First-principles data

ScMnPb (space group P4/nmm) was studied in optB88-vdW, where its N(E) within ~0.4 eV of EF equals 0.919 states/eV per atom, its spin polarization near EF equals -25.70 % and its largest atomic spin magnetic moment equals 3.525 μB.
Within DFT-PBEsol, substitutional magnesium on the germanium site (Mg_Ge) in CuAl2-type iron digermanide (substitution level 1/16) is found to have a N(E) within ~0.4 eV of EF of 0.528 states/eV per atom, a spin polarization near EF of -28.81 %, a net spin magnetic moment per cell of 8.919 μB and a largest atomic spin magnetic moment of 1.294 μB.
Within DFT-HSE06, Ag4 La5 Zn1 (space group P4/mmm, no. 123) is found to have a N(E) within ~0.4 eV of EF of 0.760 states/eV per atom.
A neutral platinum monovacancy (V_Pt) (site 3 of 3) in Al3 Ni1 Pt4 Y2 (space group P-4m2, no. 115) (30-atom supercell) was studied in HSEsol, where its N(E) within ~0.4 eV of EF equals 0.384 states/eV per atom.
Ag1 In1 Pt6 (space group P4/mmm, no. 123) was studied in DFT (LDA), where its N(E) within ~0.4 eV of EF equals 0.836 states/eV per atom.
A neutral copper-on-gold antisite (Cu_Au) (next to 1 Au, 1 Cu and 6 Sn) in Au2 Co1 Cu1 Sn4 (space group P3m1, no. 156) (32-atom supercell) was studied in DFT-HSE06, where its N(E) within ~0.4 eV of EF equals 0.340 states/eV per atom.
V3W (space group P4/mmm) was studied in DFT-PBEsol, where its N(E) within ~0.4 eV of EF equals 1.314 states/eV per atom.
Within DFT-PBEsol, a neutral silicon monovacancy (V_Si) (10-fold site) in Si6 Ta1 Ti2 (space group C222, no. 21) (36-atom supercell) is found to have a N(E) within ~0.4 eV of EF of 0.406 states/eV per atom.
NiSiP2 (space group P-4m2) was studied in MS1, where its N(E) within ~0.4 eV of EF equals 0.397 states/eV per atom.
Within DFT-PBEsol, substitutional sodium on the strontium site (Na_Sr) in Ba1 Pd1 Sr2 (space group Cmcm, no. 63) (substitution level 1/12) is found to have a N(E) within ~0.4 eV of EF of 0.673 states/eV per atom.
Within DFT-HSE06, a neutral aluminum monovacancy (V_Al) (9-fold site) in Al3 Fe1 Si2 (space group I4cm, no. 108) (24-atom supercell) is found to have a N(E) within ~0.4 eV of EF of 0.209 states/eV per atom.
Substitutional carbon on the nitrogen site (C_N) (site 1 of 8) in Mo3 N4 Ti1 (space group P3m1, no. 156) (doped with 4.17% carbon) was studied in DFT-HSE06, where its N(E) within ~0.4 eV of EF equals 0.318 states/eV per atom.
Within DFT-HSE06, the neutral barium self-interstitial (Ba_i) in barium iron tantalate (space group P4/mmm, no. 123) (30-atom supercell) (remark: not the ground state) is found to have a N(E) within ~0.4 eV of EF of 0.078 states/eV per atom, a spin polarization near EF of -64.21 %, a net spin magnetic moment per cell of 13.78 μB and a largest atomic spin magnetic moment of 4.051 μB.
Within DFT-r2SCAN, Ge1 Ta1 Y1 (space group P4/nmm, no. 129) is found to have a N(E) within ~0.4 eV of EF of 0.696 states/eV per atom.
Within DFT-HSE06, substitutional cadmium on the indium site (Cd_In) in Au1 In3 Rh2 Y3 (space group P-62m, no. 189) (doped with 16.7% cadmium) is found to have a N(E) within ~0.4 eV of EF of 0.478 states/eV per atom.
Substitutional antimony on the germanium site (Sb_Ge) (site 2 of 2) in ordered Ba0.5Ca0.5RhGe (space group P4mm, no. 99) (substitution level 1/8) was studied in DFT-r2SCAN (remark: doubtful: the average over energy may be far from the value at the Fermi level itself, and can even change the other way), where its N(E) within ~0.4 eV of EF equals 0.491 states/eV per atom.